* a-HfO2 surface at a coverage of 6.7 OH/nm², band of the Hf-O stretch of OH bonded to Hf (2 modes per cell), simulation cell of 1.2 nm²: rev-vdW-DF2 (remark: not checked against measurements; one small patch, and a learned potential made the glass) infrared band strength per cell for out-of-plane polarisation 45 km/mol
* SiO2 (amorphous, 4.1 surface F per nm²), C atom (bonded to H, 2 C and Hf; one of 5 alike) of intact adsorbed HfCp(NMe2)3, surface concentration Γ = 0.69 nm⁻²: r²SCAN+rVV10 (remark: one small patch, and a learned potential made the glass; the surface is metastable, as it has a lower form) bond length d(C-H) 1.08 Å, length of the C–C bond 1.42 Å, bond length d(C-Hf) 2.50 Å, height above the topmost non-hydrogen atom of the adsorbate-free surface 1.3 Å
* sapphire (Al2O3), substitutional Zr on the Al site, μ_tot(q = 0) = 1 μB, μ_tot(q = -1) = 2 μB: DD-r²SCAN acceptor level (0/−1) above Ev 8.42 eV, acceptor level (0/−1) below Ec 1.73 eV
* reaction Mo(CH2CHCH2)Cp(CO)2* → MoCp(CO)2* + CH2CHCH2* on Mo(321) precovered with 10.8 H per nm², A = 1.67 nm²: harmonic transition-state theory on RPBE//rev-vdW-DF2 (remark: may be too fast, as any rise to the separated fragments isn't counted) decadic logarithm of the reactive sticking coefficient at 300 °C in the absence of blocking by the layer -13.4
* decomposition step of surface-bound cyclic CH2CH2CH2CHCH to cyclic CH2CH2CHCHCH plus adsorbed H on Rh(100): RPBE//rev-vdW-DF2 activation energy (Ea) relative to the adsorbed reactant state 0.39 eV, saddle-point energy with respect to the gaseous reactant 0.14 eV